Simulation summary

Q: What does LDA give for PbSi5C6 [P3m1] (remark: doubtful: it includes the strain energy of another functional's geometry)?
A: The ΔE_f is 0.2 eV atom⁻¹.

Q: What does HSE06@PBE give for Pb3SnO4 [Pm] (+1% biaxial strain in the (001) plane)?
A: The computed direct gap E_g,dir is 2.452 eV.

Q: What does GGA-PBEsol give for CoO [R3m] (-2% biaxial strain in the (0001) plane)?
A: The relative change in the (0001) interplanar spacing is 2.280 %.

Q: What does r²SCAN give for Fe5Co2Ni3 [P4/mmm]?
A: The total magnetic moment per atom is 2.0 μB/atom.

Q: What does MACE-MPA-0 (machine-learned potential) give for In4Ga4SSe7 [P3m1] (remark: doubtful: it includes the strain energy of another functional's geometry)?
A: The ΔE_f is -0.5 eV atom⁻¹.

Q: What does GGA-PBE give for LiAsF6 [R-3] (+2% biaxial strain in the (10-10) plane) (remark: doubtful)?
A: The hole effective mass m_h* harmonically averaged over directions is 9.181 m₀.

Task: estimate the GGA-PBE result for Ga2BAsSb2 [Imm2].
Answer: ΔE_f 0.1 eV atom⁻¹

Q: What does GGA-PBE give for β-Ti?
A: The density of states within about 0.2 eV of the Fermi energy is 2.330 states/eV per atom and the ⟨v_F⟩ is 2.972 10⁵ m/s.

Q: What does r²SCAN give for AgPO3 [Fd-3m]?
A: The mass per unit volume is 6.416 g/cc, the average nearest-neighbour interatomic distance is 1.853 angstrom, the unit-cell edge length a is 9.180 angstrom and the mean distance between the phosphorus site and the 6 closest atoms is 1.729 angstrom.

Q: What does GGA-PBE give for a sheet of SnZrSe2Te2 (-1.2% biaxial strain in its plane)?
A: The elastic strain energy is 2.521 meV per atom and the average in-plane stress (tensile positive) is -0.768 N/m.

Q: What does GGA-PBEsol give for GeCO4 [P2]?
A: The softest optical mode frequency at q = 0 (negative if unstable) is 64.49 1/cm.

Task: estimate the GGA-PBEsol result for ScGaAl2N4 [Pm] (+1.5% uniaxial deformation along [010]) (remark: without LO-TO splitting).
Answer: top zone-centre optical mode 734 1/cm

Task: estimate the rev-vdW-DF2 result for SbI3 [P63] (remark: without LO-TO splitting).
Answer: top zone-centre optical mode 152 1/cm
In experiments on SbI3 (R-3), the highest zone-centre phonon is 177 cm⁻¹ (powder, Au mode, dispersed in Nujol, infrared absorption).

Q: What does LDA give for Ti3WIrCu5 [Amm2] (at 4 GPa)?
A: The cell volume per atom is 13 Å³ per atom.

Q: What does GGA-PBEsol give for GaAlPSb [Pmm2]?
A: The cell volume per atom is 24 Å³ per atom.

Q: What does AM05 give for AlPO4 [I-4] (-1.2% uniaxial deformation along [110])?
A: The softest optical mode frequency at q = 0 (negative if unstable) is 138.7 1/cm.

Task: estimate the GGA-PBEsol result for 3C-SiC [F-43m] ((111) biaxial strain, ε = +0.5%).
Answer: softest optical mode frequency at q = 0 (negative if unstable) 776.3 1/cm

Task: estimate the optB86b-vdW result for GaB3N2As2 [Pmm2].
Answer: computed direct gap E_g,dir 1.033 eV

Task: estimate the GGA-PBEsol result for K4PtNiH4 [P4/mmm].
Answer: bulk modulus B 19 GPa

Q: What does GGA-PBE give for Ba2BiNbO6 [P4/mmm] (at 16 GPa) (remark: doubtful)?
A: The density of states within about 0.2 eV of the Fermi energy is 0.143 states/eV per atom.

Task: estimate the WC result for Pb2ZrNbO6 [P4/mmm] (+3% uniaxial deformation along [110]).
Answer: cell volume per atom 14 Å³ per atom

Task: estimate the PBE+D3(BJ) result for CdI2-type PtSe2 ((0001) biaxial strain, ε = +0.5%).
Answer: density of states within about 0.2 eV of the Fermi energy 0.245 states/eV per atom and ⟨v_F⟩ 4.839 10⁵ m/s

Task: estimate the GGA-PBEsol result for AuBiIn [F-43m].
Answer: ΔE_f -0.1 eV atom⁻¹

Task: estimate the PET-OMat-S (machine-learned potential) result for SnGeSb2Te5 [Cm].
Answer: cell volume per atom 34 Å³ per atom

Task: estimate the r²SCAN result for Nb3Mo3PtAl [R3] (remark: doubtful: it includes the strain energy of another functional's geometry).
Answer: ΔE_f -0.3 eV atom⁻¹

Task: estimate the r2SCAN+rVV10 result for PbZrO3 [Amm2].
Answer: computed electronic band gap 3.0 eV

Q: What does GGA-PBE give for In3Ga2ScN6 [P3m1]?
A: The mass per unit volume is 5.884 g/cc, the average nearest-neighbour interatomic distance is 2.061 angstrom, the unit-cell edge length a is 3.455 angstrom, the cell length c is 16.73 angstrom and the mean distance between the scandium site and the 4 closest atoms is 2.102 angstrom.

Q: What does GGA-PBEsol give for LaBiFe2O6 [R3] ((0001) biaxial strain, ε = +0.8%)?
A: The total magnetic moment per atom is 0.6 μB/atom.

Q: What does GFN1-xTB (tight binding) give for SnSi11 [C222] ((001) biaxial strain, ε = -1.6%)?
A: The cell volume per atom is 17 Å³ per atom.

Task: estimate the r²SCAN result for a sheet of HfSTe (on the lattice of ReSTe).
Answer: density of states within about 0.2 eV of the Fermi energy 1.189 states/eV per atom

Task: estimate the GGA-PBEsol result for InNaO [P4/mmm] (+0.75% biaxial strain in the (110) plane).
Answer: density of states within about 0.2 eV of the Fermi energy 0.219 states/eV per atom, elastic strain energy 0.807 meV per atom and average in-plane stress (tensile positive) 1.196 GPa

Task: estimate the GGA-PBEsol result for Sr3Nb2TiO9 [P-3m1] (+1.5% uniaxial deformation along [0001]).
Answer: average lateral strain -0.469 %